{"compound": "hydroxylated α-Al2O3(0001), with 15.3 bridging OH per nm²", "system": "reaction O-AlMe2* + O3 → O-AlMe(OOOMe)* (oxidant's insertion; following O-H* + AlMe3 → O-AlMe2* + CH4; the grafted Al is bonded to one O and one OH of the surface), 1.37 nm² cell", "method": "ωB97M-V//r2SCAN+rVV10", "remark": "not checked against measurements; a barrierless path may exist; a lower path may exist; a spin crossing wasn't calculated; its electronic state is in doubt; one determinant describes ozone poorly", "transition-state energy (relative to the separated reactants) [eV]": -1.02, "reverse barrier [eV]": 2.74}
{"compound": "β-Si₃N₄", "system": "interstitial tantalum (Taᵢ), charge -2, spin 1/2, about C1 symmetry, nucleus: N with 3 Si at 1.73 to 1.74 Å, 3.4 Å from the atom with the most spin", "method": "DD-PBE0 on HSE06 geometries", "remark": "a lower, rearranged state exists", "isotropic ¹⁴N hyperfine coupling a [MHz]": 3.02, "axial ¹⁴N hyperfine coupling b (A∥ = a + 2b) [MHz]": 0.62, "quadrupole coupling eQVzz/h of ¹⁴N [MHz]": -2.40, "net spin on the atom (in its Voronoi cell) [electrons]": 0.024}
{"compound": "O at the symmetric Σ11 (113)[11̄0] tilt GB in face-centered cubic Ir", "system": "solute coverage 1.17 atoms/nm²", "method": "r²SCAN", "remark": "this method missed its lab check", "segregation energy from its most stable site in bulk Ir (negative if bound) (most stable site) [eV]": -0.61}
{"compound": "pseudomorphic Rh on Ir(100)", "method": "r2SCAN+rVV10", "remark": "this method missed its lab check on wetting", "energy per atom to add monolayer 1 from the unstrained bulk metal (negative if it wets) [eV]": -0.31, "energy per atom to add monolayer 2 from the unstrained bulk metal [eV]": 0.06, "energy per atom to add monolayer 3 from the unstrained bulk metal [eV]": 0.00, "change in surface energy from the first monolayer, against the bulk metal [J/m²]": -0.68, "binding energy per atom of the first monolayer against free atoms (positive if bound) [eV]": 6.10, "energy per atom to bury the first monolayer under the substrate's top layer [eV]": 0.32}